compound  space group  system  experiment  method  remark  result
hexagonal Hf-Mn-Co compound Hf2MnCo3  P63/mmc  niobium on the hafnium site, 1 in 12  -  r2SCAN  not the ground state  density of states within about 0.4 eV of the Fermi energy 0.936 states/eV per atom; spin polarization near EF -23.38 %; total magnetic moment per cell 30.43 Bohr magnetons; maximum site-projected spin moment 2.930 Bohr magnetons
rhombohedral RbGdO2 (rubidium gadolinium oxide)  R-3m  -  -  LDA  -  maximum site-projected spin moment 6.829 Bohr magnetons
rhombohedral LaCuO3  -  neutral lanthanum-on-copper antisite defect, 40-atom cell, from the pure elements  -  PBEsol  -  formation energy -2.96 eV
rhombohedral Fe-Co-Ni compound FeCo2Ni(11-20) surface  R3m  3.7 Å film  -  PBEsol  -  ⟨dNN⟩ 2.319 Å; slab thickness d between the centres of the outermost atoms 2.360 Å; minimum interatomic distance 2.223 Å
Ti3WRu2  -  (110) film, about 9 Å thick  -  PBEsol  -  density of states within about 0.2 eV of the Fermi energy 1.038 states/eV per atom
kesterite Cu2ZnSnSe4  -  arsenic on the tin site, 1 in 5  -  r2SCAN  -  substitution energy 1.56 eV
rhombohedral ordered InP0.25As0.75  R-3m  -  -  MACE-MPA-0 (machine-learned potential)  -  bulk modulus B 66 GPa
tetragonal Yb-Ga-Al compound YbGa2Al2(100) surface  I4/mmm  4.1 Å film  -  rVV10  -  work function φ 4.23 eV
α-Ga2O3  R-3c  -  band gap = 5.1 eV (α, corundum)  PBEsol+U  -  calculated largest gap near EF 2.782 eV; calculated energy separation between the highest filled and lowest empty states 2.782 eV
orthorhombic Sr-Pt-In compound SrPt2In3  Cmcm  -  -  HSE06  -  density of states within about 0.4 eV of the Fermi energy 0.294 states/eV per atom
hexagonal Hf-Cu-Al compound HfCu2Al(10-10) surface  P63/mmc  3.6 Å film  -  PBEsol  -  calculated band gap Eg 0.00 eV
orthorhombic W-Mo-Al-Ga compound W2Mo4AlGa  Pmmm  -  -  r2SCAN  -  volume 15.2 Å^3/atom
Mg3Ni2Ga  Fd-3m  neutral C interstitial, 24-atom cell, from the pure elements  -  SCAN  doubtful: it includes the strain energy of another functional's geometry  formation energy 2.20 eV
monoclinic KAuCdS2 (potassium gold cadmium sulfide)  P2/c  (010)-oriented surface, 21.4 Å film  -  SCAN+rVV10  -  E_vac − E_CBM 2.71 eV
Ba2SrPbO5  P-42m  -  -  MS1  -  effective mass of electrons 0.47 m_0
cubic Sc3SiC  Pm-3m  aluminum on the silicon site, 1 in 7  -  HSE06  -  density of states within about 0.4 eV of the Fermi energy 0.351 states/eV per atom